First-principles data

BaCaTi2O6 (space group Pmm2); evGW0@r²SCAN; calculated band gap E_g: 4.41 eV